With r²SCAN, we obtain for tetragonal SrAl4 (I4/mmm, #139) an enthalpy of formation of -0.3 eV/atom. Calculations on CoNiSi3 (P63mc) with r²SCAN yield an enthalpy of formation of -0.3 eV/atom. Calculations on olivine-type Cd2GeO4 (Pnma) with r²SCAN yield an enthalpy of formation of -1.6 eV/atom. Calculations on Li2CuGa3 (C2/c) with r²SCAN yield an enthalpy of formation of -0.3 eV/atom. With r²SCAN, we obtain for cubic La6In2O (Fm-3m, #225) an enthalpy of formation of -1.0 eV/atom. Calculations on cubic CaNi7O12 (Im-3, #204) with r²SCAN yield an enthalpy of formation of -1.3 eV/atom. Calculations on tetragonal Fe5Ga2Al (I4/mmm, #139) with r²SCAN yield an enthalpy of formation of -0.1 eV/atom. With r2SCAN+U, we obtain for triclinic Sr16HgCo7Te8O48 (P-1, #2) an enthalpy of formation of -2.2 eV/atom. Calculations on trigonal Ca3Te2Se (P-3m1, #164) with r2SCAN+rVV10 yield an enthalpy of formation of -2.0 eV/atom. Calculations on trigonal Th2Os (P-3m1, #164) with r2SCAN+rVV10 yield an enthalpy of formation of -0.1 eV/atom. Calculations on triclinic Mg7HgCd8Te4Se12 (P1, #1) with HSEsol yield an enthalpy of formation of -0.9 eV/atom. With r²SCAN, we obtain for tetragonal Ti3W (P4/mmm, #123) an enthalpy of formation of 0.1 eV/atom. With r²SCAN, we obtain for tetragonal Ir2NbAl (I4/mmm, #139) an enthalpy of formation of -0.8 eV/atom. Calculations on monoclinic PdSO4 (C2/c, #15) with r²SCAN yield an enthalpy of formation of -1.1 eV/atom. Calculations on Nd4NiGa18 (I4/mmm) with r²SCAN yield an enthalpy of formation of -0.5 eV/atom. With r2SCAN+rVV10, we obtain for orthorhombic La3Ga4Ge4 (Immm, #71) an enthalpy of formation of -0.6 eV/atom.